aqueous oxidation of the Si-Si bond of Si(OH)3-SiH2PH2 (a cluster model of phosphorus-doped silicon) by HO2⁻, extra explicit H2O: 3, etchant: 1 mol/L, reaction type: multistep oxidation / LC-ωPBE-D3(BJ)/SMD//B3LYP-D4 (remark: this method missed its lab check; the change with temperature is unreliable) / log10 of the per-bond transition state theory rate in s⁻¹ at 80 °C in 1 M etchant: 2.5
H₃PO₄-induced splitting of the Si–N bond in a water-solvated silicon nitride cluster (SiF₃-N(SiH₃)₂), 4 extra explicit H2O, [etchant] = 1 M, associative pathway / PBE0-D3(BJ)/SMD//B3LYP-D4 (remark: this method missed its lab check; the change with temperature is unreliable; ωB97M-V's Si-N barriers are far below those from measured etch rates) / log10 of the per-bond transition state theory rate in s⁻¹ at 80 °C in 1 M etchant: 6.6 / log10 of the per-bond transition state theory rate in s⁻¹ at 160 °C in 1 M etchant: 5.7
aqueous HO₂⁻ oxidizing the Si-Si bond of the silicon model cluster SiF₃-SiF₃, extra explicit H2O: 3, etchant: 1 mol/L, reaction type: multistep oxidation / ωB97M-V/C-PCM//B3LYP-D4 (remark: this method missed its lab check; the change with temperature is unreliable) / log10 of the per-bond transition state theory rate in s⁻¹ at 80 °C in 1 M etchant: 7.4
the aqueous cleavage of the Si-O bond of Si(OH)3-OSiH3 (a cluster model of SiO2) by H3PO4, 4 further explicit waters, etchant at 1 mol/L, associative path / PBE0-D3(BJ)/SMD//B3LYP-D4 (remark: this method missed its lab check; the change with temperature is unreliable) / log10 of the per-bond transition state theory rate in s⁻¹ at 80 °C in 1 M etchant: 1.8 / log10 of the per-bond transition state theory rate in s⁻¹ at 160 °C in 1 M etchant: 1.7
the aqueous cleavage of the Si-O bond of Si(OSi(OH)3)F2-OSi(OH)3 (a cluster model of SiO2) by HF2⁻, 3 further explicit waters, etchant at 1 mol/L, associative path / ωB97M-V/C-PCM//B3LYP-D4 (remark: this method missed its lab check; the change with temperature is unreliable) / log10 of the per-bond transition state theory rate in s⁻¹ at 80 °C in 1 M etchant: 7.5
Ge-H bond cleavage in GeH₂(SiH₃)-H (a cluster model of SiGe) by F⁻ in aqueous solution, direct reaction in 1 M etchant without forming an adduct, 3 extra explicit solvent waters / r²SCAN-D4/SMD//B3LYP-D4 (remark: this method missed its lab check; the change with temperature is unreliable; ωB97M-V's barriers for Ge and SiGe are far above those from measured etch rates) / log10 of the per-bond transition state theory rate in s⁻¹ at 80 °C in 1 M etchant: -11.0
water-only wet step that hydrolyses the Si-O bond of Si(CH₂CH₂CF₃)(CH₃)₂-OSiH₃ (silylated oxide or low-k film cluster model), associative reaction in pure water with 3 more waters included explicitly / r²SCAN-D4/SMD//B3LYP-D4 (remark: this method missed its lab check; the change with temperature is unreliable) / log10(k_Eyring/s⁻¹) per bond at 80 °C in pure water: -9.8 / log10(k_Eyring/s⁻¹) per bond at 160 °C in pure water: -7.3
aqueous-phase oxidation of the germanium–silicon bond in GeH(SiH₃)₂-SiH₃ (a model cluster for SiGe) using H₂O₂ as the oxidant along with NH₃, stepwise oxidation by 1 molar preassociated etchant with 3 added explicit waters / PBE0-D3(BJ)/SMD//B3LYP-D4 (remark: this method missed its lab check; the change with temperature is unreliable; ωB97M-V's barriers for Ge and SiGe are far above those from measured etch rates) / log10 k (Eyring, per bond, k in s⁻¹, 80 °C, 1 M preassociated etchant): 0.7
the aqueous oxidation of the Ge-Si bond of GeH3-SiH3 (a cluster model of SiGe) by peracetic acid with HF, 3 further explicit waters, etchant at 1 mol/L, its parts already together, one-step oxidation / PBE0-D3(BJ)/SMD//B3LYP-D4 (remark: this method missed its lab check; the change with temperature is unreliable; ωB97M-V's barriers for Ge and SiGe are far above those from measured etch rates) / log10 k (Eyring, per bond, k in s⁻¹, 80 °C, 1 M preassociated etchant): -3.9
Si-O hydrolysis step in acidic wet etching of SiO₂ (modeled by the Si(OH)₂F-OSi(OH)₃ cluster) with aqueous H₃O⁺, 2 extra explicit H2O, [etchant] = 1 M, associative pathway / r²SCAN-D4/SMD//B3LYP-D4 (remark: this method missed its lab check; the change with temperature is unreliable; probably too high, as the hydronium must stay beside the bond) / log10 of the per-bond transition state theory rate in s⁻¹ at 80 °C in 1 M etchant: -0.3 / log10 of the per-bond transition state theory rate in s⁻¹ at 160 °C in 1 M etchant: 0.2
the aqueous cleavage of the Al-N bond of Al(NH2)2(NH3)-NHAl(NH2)2(NH3) (a cluster model of AlN) by H2O2 (keeping its O-O bond), 3 further explicit waters, etchant at 1 mol/L, a path on which the metal first binds the new group / ωB97M-V/C-PCM//B3LYP-D4 (remark: this method missed its lab check; the change with temperature is unreliable; the metal has fewer neighbors than in many solids, so may react far more easily than its film; the metal may hold too few waters; ωB97M-V's barriers on metals are below measured ones; forms with a further bridge, which can be much lower, were left out) / log10 of the per-bond transition state theory rate in s⁻¹ at 80 °C in 1 M etchant: 6.7
acid hydrolysis of the Si–F bond in Si(OH)₃-F by aqueous H₃O⁺, etchant 1 mol dm⁻³, 1 additional explicit solvent water, associative mechanism / r²SCAN-D4/SMD//B3LYP-D4 (remark: this method missed its lab check; the change with temperature is unreliable; with so few waters the barrier may be far off) / log10 of the per-bond transition state theory rate in s⁻¹ at 80 °C in 1 M etchant: -5.2 / log10 of the per-bond transition state theory rate in s⁻¹ at 160 °C in 1 M etchant: -3.2
hydrolytic cleavage of Si(CH₃)₂(OH)-OH (model cluster for low-k SiOCH) at its Si–O bond with the aid of H₃PO₄ in aqueous medium, direct reaction in 1 M etchant without forming an adduct, 3 extra explicit solvent waters / LC-ωPBE-D3(BJ)/SMD//B3LYP-D4 (remark: this method missed its lab check; the change with temperature is unreliable) / log10 of the per-bond transition state theory rate in s⁻¹ at 80 °C in 1 M etchant: -1.5 / log10 of the per-bond transition state theory rate in s⁻¹ at 160 °C in 1 M etchant: -0.5
oxidative attack of ClO⁻ on the Si–Si bond of the SiH₂(OH)–SiH₃ cluster model of Si in water, 3 additional explicit water molecules, 1 M etchant, single-step oxidation / DLPNO-CCSD(T)/CBS//B3LYP-D4 plus ωB97M-V/SMD solvation (remark: this method missed its lab check; the change with temperature is unreliable; only the oxidant's O transfer was searched, and its Cl transfer may be much faster) / log10 of the per-bond transition state theory rate in s⁻¹ at 80 °C in 1 M etchant: 5.2
the aqueous cleavage of the Zr-O bond of Zr(OH)3-OZr(OH)3 (a cluster model of ZrO2) by HF2⁻, 3 further explicit waters, etchant at 1 mol/L, a path on which the metal first binds the new group / ωB97M-V/C-PCM//B3LYP-D4 (remark: this method missed its lab check; the change with temperature is unreliable; the metal has fewer neighbors than in many solids, so may react far more easily than its film; the metal may hold too few waters; ωB97M-V's barriers on metals are below measured ones; forms with a further bridge, which can be much lower, were left out) / log10 of the per-bond transition state theory rate in s⁻¹ at 80 °C in 1 M etchant: 6.1
aqueous-phase scission of the tin–oxygen bond in SnF₃-OSn(OH)₃ (a molecular model for SnO₂) by HF, pathway with the entering group first bound to the metal, at 1 M etchant with 3 more explicit waters / PBE0-D3(BJ)/SMD//B3LYP-D4 (remark: this method missed its lab check; the change with temperature is unreliable; the metal has fewer neighbors than in many solids, so may react far more easily than its film; the metal may hold too few waters; ωB97M-V's barriers on metals are below measured ones; forms with a further bridge, which can be much lower, were left out) / log10 of the per-bond transition state theory rate in s⁻¹ at 80 °C in 1 M etchant: 3.2